* gas-phase ion-pair formation e⁻ + SbH2Me → SbH2⁻ + CH3⁺ + e⁻: ωB97M-V//ωB97X-D3(BJ) (remark: not checked against measurements) thermochemical threshold at 0 K 10.80 eV
* dissociative ionization of gas-phase C2H5Br by electron impact to give CH3CHBr⁺ + H + 2e⁻, parent molecule: bromoethane: r2SCAN-D4//ωB97X-D3(BJ) thermochemical threshold at 0 K 11.76 eV
* gas-phase dissociative electron attachment e⁻ + VO(OMe) → VO⁻ + OCH3: CCSD(T)//ωB97X-D3(BJ) (remark: not checked against measurements; some of this molecule's thresholds have a large triples correction; spin-contaminated) thermochemical threshold at 0 K 2.90 eV
* gas-phase dissociative electron attachment e⁻ + Zn(OH)(iPr-amd) → Zn(OH)⁻ + iPr-amd, iPr-amd: N,N'-diisopropylacetamidinato: r2SCAN-D4//ωB97X-D3(BJ) (remark: not checked against measurements) thermochemical threshold at 0 K 2.07 eV
* gas-phase ion-pair formation e⁻ + Fe(dmbd)(CO)2 → Fe(CO)2⁻ + dmbd⁺ + e⁻, dmbd: 2,3-dimethylbutadiene: ωB97M-V//ωB97X-D3(BJ) (remark: not checked against measurements; a ground state's spin is unsure; spin-contaminated) thermochemical threshold at 0 K 9.47 eV
* gas-phase dissociative ionization e⁻ + TMCTS → C4H15O4Si4⁺ (SMILES C[Si]1O[SiH](C)O[SiH](C)O[SiH](C)O1) + H + 2 e⁻, parent molecule: 2,4,6,8-tetramethylcyclotetrasiloxane: PBE0-D3(BJ)//ωB97X-D3(BJ) (remark: not checked against measurements) thermochemical threshold at 0 K 9.65 eV
* dissociative electron attachment to gas-phase C2F5COF producing CF2CFO⁻ and CF3, parent molecule: pentafluoropropionyl fluoride: r2SCAN-D4//ωB97X-D3(BJ) (remark: not checked against measurements) thermochemical threshold at 0 K 1.28 eV
* free-electron attachment to vapor-phase FSO3H releasing one oxygen atom and leaving HOSFO⁻ as a loosely bound adduct of its fragments, parent molecule: fluorosulfonic acid: r2SCAN-D4//ωB97X-D3(BJ) (remark: not checked against measurements) thermochemical threshold at 0 K 2.27 eV
* gas-phase ion-pair formation e⁻ + Mg(iPr)Cl → MgCl⁻ + iPr⁺ + e⁻: CCSD(T)//ωB97X-D3(BJ) (remark: not checked against measurements) thermochemical threshold at 0 K 8.07 eV
* gas-phase dissociative ionization e⁻ + HfCp2H → HfCpH + Cp⁺ + 2 e⁻: ωB97M-V//ωB97X-D3(BJ) (remark: not checked against measurements; a ground state's spin is unsure; spin-contaminated; a structure keeps a stray imaginary mode) thermochemical threshold at 0 K 13.18 eV
* dissociative electron attachment to gas-phase CF3CHF yielding F⁻ and CF3CH, parent molecule: 1,2,2,2-tetrafluoroethyl radical: B2GP-PLYP-D3(BJ)//ωB97X-D3(BJ) (remark: not checked against measurements) thermochemical threshold at 0 K 1.76 eV
* the gas-phase ion-pair formation e⁻ + GaH3(NCMe) → GaH2(NCMe)⁺ + H⁻ + e⁻, NCMe: acetonitrile: CCSD(T)//ωB97X-D3(BJ) (remark: not checked against measurements) thermochemical threshold at 0 K 8.13 eV
* the gas-phase dissociative electron attachment e⁻ + CHClBr → CHBr⁻ + Cl: ωB97M-V//ωB97X-D3(BJ) (remark: not checked against measurements) thermochemical threshold at 0 K 2.23 eV
* gas-phase ion-pair formation e⁻ + SnMe2(NMe2) → SnMe(NMe2)⁺ + CH3⁻ + e⁻: PBE0-D3(BJ)//ωB97X-D3(BJ) (remark: not checked against measurements) thermochemical threshold at 0 K 8.68 eV
* gas-phase dissociative ionization e⁻ + TaCl(OEt) → Ta(OEt)⁺ + Cl + 2 e⁻: B2GP-PLYP-D3(BJ)//ωB97X-D3(BJ) (remark: not checked against measurements; a ground state's spin is unsure) thermochemical threshold at 0 K 11.83 eV
* gas-phase dissociative electron attachment e⁻ + SiH2Me → SiHMe + H⁻: ωB97M-V//ωB97X-D3(BJ) (remark: not checked against measurements) thermochemical threshold at 0 K 1.99 eV